DFT results

1. MgIn(BO3)2 [R-3]: DFT (r2SCAN) interband ε_2 at 0.5 eV 3.2, interband ε_2 at 0.75 eV 3.8, interband ε_2 at 1 eV 2.8, interband ε_2 at 1.25 eV 1.3, interband ε_2 at 1.5 eV 1.2, interband ε_2 at 2 eV 1.2
2. Zr4AgAuC2 [Amm2]: DFT (r2SCAN) density of states at the Fermi level with spin-orbit coupling 0.59 per eV per atom
3. Cs4NaCe3Te8 [R-3m]: r2SCAN+rVV10 density of states at the Fermi level with spin-orbit coupling 0.70 per eV per atom
4. Fr2NiF5 [P4/mmm]: r2SCAN+U shifted to the HSE06 gap E_onset (direct absorption, α = 1/μm) 4.18 eV, calculated absorption threshold measured from the band-gap energy 0.56 eV, E_onset (direct absorption, α = 10/μm) 5.13 eV, coefficient of direct absorption for 589 nm light 0.00 per μm, ideal solar cell efficiency for a 0.5 μm thick absorber with direct absorption only 0.0 %